With GGA-PBE, we obtain for Cu2GaAlO4 (C2/m) (remark: doubtful) a directionally averaged hole effective mass (harmonic mean) of 1.457 m_0. With GGA-PBEsol, we obtain for thallium gallium sulfide (I4/mcm) a directionally averaged hole effective mass (harmonic mean) of 0.606 m_0. Calculations on rutile-type calcium dibromide (at 2 gigapascals) with GGA-PBE yield a directionally averaged hole effective mass (harmonic mean) of 1.605 m_0. Calculations on Rb2K3Cl5 (C2/m) with GGA-PBEsol (remark: doubtful) yield a directionally averaged hole effective mass (harmonic mean) of 1.350 m_0. Calculations on Cs2CdSnBr5Cl (Amm2) with GGA-PBEsol yield a directionally averaged hole effective mass (harmonic mean) of 0.218 m_0. With GGA-PBE, we obtain for α-trisilicon tetranitride ((0001)-plane biaxial strain: -1.5%) (remark: doubtful) a directionally averaged hole effective mass (harmonic mean) of 1.500 m_0 and an energy difference ΔE with respect to the unstrained lattice of 7.304 meV per atom. Calculations on Mg2SnSiN4 (I-4) with PBE+D3 yield a directionally averaged hole effective mass (harmonic mean) of 1.057 m_0. With r²SCAN, we obtain for Rb2PtC2 (P-3m1) (on the lattice of K2PtC2) (remark: doubtful) a directionally averaged hole effective mass (harmonic mean) of 0.366 m_0. With revPBE+D3(BJ)-ATM, we obtain for GeSiN2O (P21) (-0.75% biaxial strain in the (100) plane) a directionally averaged hole effective mass (harmonic mean) of 1.784 m_0, an energy difference ΔE with respect to the unstrained lattice of 0.957 meV per atom and a half-trace of the in-plane stress tensor (compression negative) of -1.580 GPa. With revPBE+D3, we obtain for SnGeO4 (P2_1/c) ((001)-plane biaxial strain: +0.5%) a directionally averaged hole effective mass (harmonic mean) of 1.588 m_0. With r2SCAN+D3(BJ), we obtain for SnSiGe2O8 (P2/m) (+2.25% shear strain between [001] and [010]) (remark: doubtful: the differences between the cells may be largely numerical noise or rounding) a directionally averaged hole effective mass (harmonic mean) of 1.493 m_0. Calculations on In2AlGaO6 (R3) ((0001)-plane biaxial strain: -2%) with GGA-PBE (remark: doubtful) yield a directionally averaged hole effective mass (harmonic mean) of 1.572 m_0.